Simulation summary

Within HSE06 on r2SCAN geometries, an O atom (bonded to 4 In at 2.12 to 2.26 Å) in amorphous indium gallium zinc oxide with an atomic ratio of In:Ga:Zn = 2:1:3 (pristine structure from quench run 7) (remark: such values missed their lab check; a learned potential made the glass) is found to have a C_Q (e²qQ/h) of ¹⁷O of 2.10 MHz.

An O atom (bonded to 2 In, 1 Ga and 1 Zn; 3.33 Å from the defect) at an O vacancy holding one H (charge -1; as H on metal; the missing O was bonded to 1 In and 2 Ga; nearest metals In at 1.8 Å, Ga at 1.8 Å, Ga at 2.4 Å, Zn at 2.8 Å and In at 2.9 Å) in amorphous indium gallium zinc oxide with an atomic ratio of In:Ga:Zn = 2:3:1 was studied in LAK on r2SCAN geometries (remark: such values missed their lab check; a learned potential made the glass; metals trap two of the electrons, and in HSE06 such forms are almost never as stable as charge +1), where its C_Q (e²qQ/h) of ¹⁷O equals -2.82 MHz.

Within r2SCAN, an O atom (bonded to 2 Ga and 1 Zn at 1.86 to 1.97 Å) in amorphous indium gallium zinc oxide with an atomic ratio of In:Ga:Zn = 1:4:1 (pristine structure from quench run 7) (remark: such values missed their lab check; a learned potential made the glass) is found to have a C_Q (e²qQ/h) of ¹⁷O of 4.06 MHz and an asymmetry η_Q of the quadrupole coupling tensor of 0.20.

Within HSE06 on r2SCAN geometries, an O atom (bonded to 1 In, 1 Ga and 1 Zn; 3.48 Å from the defect) at an O vacancy holding one H (charge -1; as H on metal; the missing O was bonded to 2 Ga and 1 Zn; nearest metals Ga at 1.5 Å, Ga at 1.7 Å, Zn at 2.1 Å, Zn at 3.2 Å and Zn at 3.4 Å) in amorphous indium gallium zinc oxide with an atomic ratio of In:Ga:Zn = 1:1:2 (remark: such values missed their lab check; a learned potential made the glass; metals trap two of the electrons, and in HSE06 such forms are almost never as stable as charge +1) is found to have a C_Q (e²qQ/h) of ¹⁷O of 4.78 MHz.

An O atom (bonded to 3 In; to 4 In without the defect; 2.84 Å from the defect) at an O vacancy holding one H (charge +1; as H on metal; the missing O was bonded to 2 In and 1 Zn; nearest metals Zn at 1.9 Å, In at 2.2 Å, In at 2.6 Å, Zn at 2.7 Å and In at 3.3 Å) in a-In-Zn-O (cation ratio In:Zn = 5:1) was studied in LAK on r2SCAN geometries (remark: such values missed their lab check; a learned potential made the glass; includes a lasting rearrangement of the glass), where its C_Q (e²qQ/h) of ¹⁷O equals 3.07 MHz.

An O atom (bonded to 4 Zn at 1.92 to 1.98 Å) in amorphous In-Zn oxide (In:Zn = 1:5) (defect-free, quenched sample 3) was studied in r2SCAN (remark: such values missed their lab check; a learned potential made the glass; the sign means little, as η is near 1), where its C_Q (e²qQ/h) of ¹⁷O equals -2.26 MHz and its asymmetry η_Q of the quadrupole coupling tensor equals 0.91.

Within r2SCAN, an O atom (bonded to 1 Ga and 3 Zn; 3.92 Å from the defect) at an O vacancy (charge 0; the missing O was bonded to 1 Ga and 2 Zn; nearest metals Ga at 1.5 Å, Zn at 1.6 Å, Zn at 1.7 Å, Zn at 3.5 Å and Zn at 3.6 Å) in a-Ga-Zn-O (cation ratio Ga:Zn = 1:1) (remark: such values missed their lab check; a learned potential made the glass) is found to have a C_Q (e²qQ/h) of ¹⁷O of -2.50 MHz and an asymmetry η_Q of the quadrupole coupling tensor of 0.54.

Within HSE06 on r2SCAN geometries, an O atom (bonded to 2 Ga and 1 Zn; 3.23 Å from the defect) at an O vacancy with one H 2.2 Å away (charge -1; as H on metal; the missing O was bonded to 2 Ga and 1 Zn; the metals nearest to the vacant site are Ga at 1.2 Å, Zn at 1.9 Å, Ga at 2.4 Å, Ga at 2.7 Å and Zn at 3.1 Å) in a-Ga-Zn-O (cation ratio Ga:Zn = 2:1) (remark: such values missed their lab check; a learned potential made the glass; metals trap two of the electrons) is found to have a C_Q (e²qQ/h) of ¹⁷O of 5.09 MHz.